First-principles data

DFT-PBEsol run on KCdBiCl6 (space group P312), neutral Cl vacancy, 27-atom cell, from the pure elements finished: defect formation enthalpy ΔHf = 2.9 eV
mBEEF run on V2MoAu (space group P4/mmm), neutral vanadium-on-gold antisite, 32-atom cell, from the pure elements (remark: doubtful: it includes the strain energy of another functional's geometry) finished: defect formation enthalpy ΔHf = 0.1 eV
SCAN+rVV10 run on Sr2Pd4Zn5 (space group Fmmm), neutral palladium-site vacancy (V_Pd), 33-atom cell, from the pure elements (remark: doubtful: it includes the strain energy of another functional's geometry) finished: defect formation enthalpy ΔHf = 1.7 eV
optB86b-vdW run on Hf3SnSSe7 (space group P3m1), neutral tin-on-hafnium antisite (Sn_Hf) (site 3 of 3), 36-atom cell, from the pure elements (remark: doubtful: it includes the strain energy of another functional's geometry) finished: defect formation enthalpy ΔHf = 3.5 eV
DFT-r2SCAN run on Ba2Au3Cu (space group Fmmm), neutral interstitial hydrogen (H_i), 36-atom cell, from the pure elements finished: defect formation enthalpy ΔHf = -0.1 eV
DFT-r2SCAN run on Pb5SSe3Te (space group Cm), neutral lead-on-selenium antisite (Pb_Se) (site 1 of 3), 30-atom cell, from the pure elements (remark: doubtful) finished: defect formation enthalpy ΔHf = 2.8 eV
DFT-PBEsol run on LiReO3 (space group R3c), neutral rhenium-site vacancy (V_Re), 40-atom cell, from the pure elements finished: defect formation enthalpy ΔHf = 0.8 eV
PET-OMat-S (machine-learned potential) run on Hf2ZrNbN4 (space group P4/mmm), neutral N vacancy (next to 2 Hf, 2 Nb and 2 Zr), 32-atom cell, from the pure elements finished: defect formation enthalpy ΔHf = 2.6 eV
MACE-MPA-0 (machine-learned potential) run on Ir2Rh (space group P4/mmm), neutral Ir vacancy (next to 12 Ir), 54-atom cell, Ir-rich finished: defect formation enthalpy ΔHf = 1.9 eV
DFT-r2SCAN run on In5GaP3As3 (space group Pm), neutral indium-site vacancy (V_In) (site 4 of 5), 24-atom cell, from the pure elements (remark: doubtful) finished: defect formation enthalpy ΔHf = 4.3 eV
optB86b-vdW run on MgIn2HfO6 (space group R3), neutral indium-on-hafnium antisite (In_Hf), 40-atom cell, from the pure elements (remark: doubtful: it includes the strain energy of another functional's geometry) finished: defect formation enthalpy ΔHf = 7.8 eV
r2SCAN+SOC run on Hf2TaSe6, neutral hafnium-on-tantalum antisite (Hf_Ta) in a sheet, 36-atom cell, from the pure elements (remark: doubtful: it includes the strain energy of another functional's geometry) finished: defect formation enthalpy ΔHf = -2.1 eV
r2SCAN+SOC run on CaScGa (space group P4/nmm), neutral calcium-site vacancy (V_Ca), 24-atom cell, from the pure elements (remark: doubtful: it includes the strain energy of another functional's geometry) finished: defect formation enthalpy ΔHf = 2.7 eV
BEEF-vdW run on YNi4As2 (space group P42/mnm), neutral yttrium-site vacancy (V_Y), 28-atom cell, from the pure elements (remark: doubtful: it includes the strain energy of another functional's geometry) finished: defect formation enthalpy ΔHf = 3.3 eV
DFT-r2SCAN run on V3GaC2 (space group P63/mmc), neutral vanadium-site vacancy (v_V) (6-fold site), 48-atom cell, from the pure elements finished: defect formation enthalpy ΔHf = 5.0 eV
DFT-r2SCAN run on Mg6CuGa2 (space group P-62m), neutral Ga-on-Mg antisite (13-fold site), 27-atom cell, from the pure elements finished: defect formation enthalpy ΔHf = 0.4 eV